Crystal  Space group  Case  Theory  Calculated energy band gap [eV]
ordered WS0.5Se1.5  -  2D slab, uniaxially strained in-plane by +1.6%, normal to a shortest lattice vector  HSE06@PBE  1.96
GeSn2N4  Pm  at 4 GPa  PBE  0.77
Ag2SnBr6  Fm-3m  at the lattice parameters of K2SnBr6  LDA  0.31
La3V3Tl2C2  P-4m2  -  PBEsol  0.00